LiIBr2 in P63/mmc was studied in GGA-PBEsol, where its theoretical direct gap Eg,dir equals 0.638 eV.

A two-dimensional structure of SnMoS4 (+3.2% biaxial strain in its plane) was studied in HSE12s, where its valence band maximum below the vacuum level equals 6.47 eV.

C6H5I2N in P2_12_12_1 (-1% biaxial strain in the (010) plane) was studied in HSE06+D3(BJ) (remark: doubtful), where its electron effective mass m* equals 2.38 m_e.

InScGe2O7 in C2/m was studied in WC, where its theoretical band gap equals 2.94 eV.

Within r²SCAN, MgTaCu4 in F-43m (+0.75% biaxial strain in the (001) plane) is found to have a cell volume per atom of 13.7 Å3/atom.

Within r2SCAN+rVV10, FeTa2TeS5 in Cm is found to have a formation energy from the elements of -0.89 eV atom⁻¹.

In5N3As2 in I4/mmm was studied in GGA-PBEsol, where its cell volume per atom equals 17.5 Å3/atom.

Ta3Pt4Cu in Pmmm was studied in MACE-MPA-0 (machine-learned potential), where its lowest Γ-point phonon frequency excluding acoustic modes (imaginary reported as negative) equals 72.62 cm^-1.